1. hafnium telluride (Hf3Te2) (I4/mmm, no. 139), Ti substituting for Hf (10-fold site), 6.67% Ti: LDA DOS within ~0.4 eV of EF 0.664 states/eV per atom
2. cesium rubidium copper antimonide (Cs4RbCuSb2) (R-3m, no. 166), (11-20) facet, 12.7 Å film: PBEsol computed Eg^dir 0.390 eV
3. perovskite CuRbF3(100) slab (I4/mcm, no. 140), 11.8 Å film: vdW-DF3-opt2 (remark: doubtful: it includes the strain energy of another functional's geometry) surface energy γ 0.47 J/m2
4. intermetallic SrCo2Ga2(100) slab (P4/nmm, no. 129), 4.2 Å film: HISS DOS within ~0.2 eV of EF 0.196 states/eV per atom, spin polarization around the Fermi energy 12.72 %, maximum atom-resolved spin moment 1.961 Bohr magnetons
5. thallium aluminum gallium selenide (Tl2AlGaSe4) (I-42m, no. 121): PBEsol incompressibility 34 GPa
6. intermetallic Pu5Os3 (C2/c, no. 15): optPBE-vdW DOS within ~0.4 eV of EF 2.848 states/eV per atom, spin polarization around the Fermi energy 75.90 %, maximum atom-resolved spin moment 4.908 Bohr magnetons
7. intermetallic Fe5Pt3 (Cmmm, no. 65), Ga substituting for Pt (next to 8 Fe and 4 Pt), 1 in 12: r²SCAN substitution energy -0.06 eV
8. Pd4La2Ge3As (P4mm, no. 99), neutral Pd vacancy (next to 2 As and 2 Ge), 30-atom cell: HSE06 DOS within ~0.4 eV of EF 0.384 states/eV per atom